Simulation summary

SnMgO3(11-20) surface (R3c, #161) by r2SCAN meta-GGA => surface energy γ 1.78 J/m2
CdI2-type SiS2 (P-3m1, #164) by r²SCAN+D4 => interlayer slip barrier per unit area 1.36 meV/Å^2, interlayer slip barrier (harder-to-shear interface if there are two) 1.36 meV/Å^2